Calculated properties

When gaseous NF2 (name: nitrogen difluoride) is calculated with binary-encounter-Bethe (BEB) theory on G0W0 levels//ωB97X-D3(BJ) (remark: not checked against measurements), the total electron-impact ionization cross section at 200 eV is 3.72 Å², the total electron-impact ionization cross section at 500 eV is 2.49 Å² and the total electron-impact ionization cross section at 1000 eV is 1.59 Å².
We ran binary-encounter-Bethe (BEB) theory on G0W0 levels//ωB97X-D3(BJ) on gaseous TeF5 (name: tellurium pentafluoride) (remark: not checked against measurements) and found that its total electron-impact ionization cross section at 200 eV is 8.49 Å², its total electron-impact ionization cross section at 500 eV is 5.62 Å² and its total electron-impact ionization cross section at 1000 eV is 3.58 Å².